First-principles data

v2-sregTM run on Al3CuRu2 (#129), (100) facet, 8.5 Å thick layer finished: theoretical band gap = 0.00 eV